We ran HSE06 (relaxed in HSE06) + transition-state theory with r2SCAN prefactors on H at an interstitial site in amorphous In-Zn oxide (In:Zn = 1:1 at. ratio) (162-atom supercell, sample 1) (remark: a learned potential made the glass; the activation energy is too high, to judge by measurements) and found that its activation energy for defect diffusion (charge +1, 100–400 °C) is 1.11 eV and its log10 of the diffusion pre-exponential factor D_0 in cm²/s, charge state +1, 100 to 400 °C is -1.9.
When the reaction Hf* + 4 F* + HNMe2(g) → Hf vacancy + HfF3(NMe2)(g) + HF(g) at a top Hf atom (originally bonded to 5 F and 1 O) on amorphous HfO2 with 6.7 F/nm² (cell area 1.19 nm²) is calculated with rev-vdW-DF2//r2SCAN+rVV10 (remark: r2SCAN+rVV10 missed its lab check on which materials etch; one patch of a glass that a learned potential made; the surface is metastable, as it has a lower form), the overall reaction energy per removed atom is 4.46 eV.
When an O atom (bonded to 1 In, 1 Ga and 1 Zn; 3.02 Å from the defect) at interstitial H (charge -1; as H on metal; nearest metals Zn at 1.7 Å, In at 2.1 Å, Zn at 2.9 Å, Ga at 3.0 Å and In at 3.2 Å) in amorphous form of InGaZnO4 is calculated with LAK on r2SCAN geometries (remark: such values missed their lab check; a learned potential made the glass; usually not the lowest form at this charge; includes a lasting rearrangement of the glass), the ¹⁷O quadrupolar coupling constant C_Q is 4.43 MHz.
When substitutional Nb on the Ti site in freestanding TiS3 monolayer is calculated with HSE06 (remark: such values missed their lab check), the (0/+1) level relative to the valence band maximum is 0.40 eV, the (0/+1) level's depth below the conduction band minimum is 0.69 eV and the (+1/0) transition level referenced to vacuum is -5.36 eV.
We ran DD-RSH-CAM on interstitial Li in rutile GeO2 (space group P42/mnm) (remark: a lower state may be missing; this method missed its lab check) and found that its upper limit of the stable charge-state range is 1 e and its lowest stable charge state is 0.00 e.
We ran a mean-field microkinetic model on optB88-vdW//rev-vdW-DF2 (worse than guessing on published processes) on Rh growth on Rh(111) by thermal ALD with (1,3-cyclohexadiene)(ethylcyclopentadienyl)rhodium followed by O2 (doses: 10 Pa for 2 s then 100 Pa for 10 s, with 5 s purges, chd: 1,3-cyclohexadiene) (remark: this model missed its lab check; the model has no sink for the precursor's carbon, so any that stays limits growth; no sign that the precursor is stable) and found that its highest temperature of the ALD window, scanned from 50 to 400 °C is 400 °C.
When an ordered monolayer of the phosphonic acid C12H27O3P (R-PO(OH)2 → RPO3H* + ½ H2, R = dodecyl) on bare Co(0001) (3.17 molecules per nm², 1 per cell) is calculated with BEEF-vdW on rev-vdW-DF2 geometries (remark: this kind of calculation missed its lab check; such changes were mostly too negative), the Φ_coated − Φ_uncoated is -0.95 eV.
When a V_O–2H complex near the a-SiO2/a-InGaZnO4 interface in model 2 (2.3 Å into the a-InGaZnO4 from interface 1) is calculated with r²SCAN (remark: one site in one model; shallow levels aren't counted; the passivant doesn't stay bonded at the defect; the defect moves or rebonds away from this site; its depth differs with its charge), the stable charge state q for any E_F in the a-InGaZnO4 gap is 4 e.
When the reaction Si-O + HF → Si-F + H-O of one molecule with one Si-O bond in amorphous MgSiO3 (at one 1.7 Å bond picked as typical, with the attacked Si bonded to 4 O, and the leaving O to 2 Si and 1 Mg at angles of 110° and 111° to the bond) is calculated with rev-vdW-DF2 on r2SCAN+rVV10 geometries (remark: barely checked against measurements; a learned potential made the glass; other bonds change too; probably about 0.2 eV too low, to judge by coupled cluster on molecules; the search is unsure in glasses with a metal), the transition-state energy relative to the gas-phase molecule and pristine glass is 1.49 eV and the reaction barrier measured from the molecule's most stable state beside the bond is 0.12 eV.
We ran r2SCAN molecular dynamics on a recoiling O atom in Al2O3 (corundum structure, bonded to 4 Al, 190-atom cell at 0 K, kicked about 3° off [10-10], 39° from pointing at a bonded neighbour, on a line that passes 0.2 Å from the O atom 2.9 Å ahead) (remark: this method missed its lab check in oxides; from the kinematics of one head-on collision with a free atom) and found that its E_min of H ions to transfer E_d (any surviving defect) is 241 eV, its E_min of He ions to transfer E_d (any surviving defect) is 84.0 eV, its E_min of B ions to transfer E_d (any surviving defect) is 55.9 eV, its E_min of F ions to transfer E_d (any surviving defect) is 54.2 eV, its E_min of Ar ions to transfer E_d (any surviving defect) is 65.9 eV and its E_min of As ions to transfer E_d (any surviving defect) is 92.8 eV.
We ran RPBE//rev-vdW-DF2 on O2 adsorbed on the Ru(10-15) surface precovered with 8.9 × 10^14 O atoms/cm² (A = 1.35 nm²) (remark: the same calculation in rev-vdW-DF2 missed its lab check on clean surfaces; the layer rearranges into a higher form than its reference, and a lower one may exist; the search may have missed a lower arrangement of the layer) and found that its surface binding energy of the adsorbate, E_b (negative if bound) is -0.70 eV.
When interstitial N in bixbyite In2O3 (space group Ia-3) (in its lowest form at each charge) is calculated with DD-r2SCAN (remark: not checked against measurements), the Ω_rel for q = +1 with E_F at the valence-band maximum is 10.1 Å³ and the charge-state +1 relaxation volume, Fermi level pinned to the conduction band edge is 15.8 Å³.